According to optPBE-vdW, Ga₂Au₂La₃ (space group No. 12) (remark: doubtful: it includes the strain energy of another functional's geometry) has a formation energy of -0.72 eV per atom.